Task: estimate the DFT (r2SCAN) result for Nb segregant at the Σ3 (112)[1$\bar{1}$0] STGB in bcc Mo (solute on the most highly compressed Mo site, 0.73 nm² of boundary per solute atom) (remark: this method missed its lab check).
Answer: E$_{seg}$ relative to a substitutional site in bulk Mo (negative if bound) 0.08 eV